Calculated properties

vacancy-ordered double perovskite cesium zirconium bromide / PBEsol / Voigt–Reuss–Hill shear modulus 6.14 GPa / E_VRH 15.59 GPa / stiffness matrix element C11 17.22 GPa / stiffness matrix element C12 8.26 GPa / stiffness matrix element C44 7.59 GPa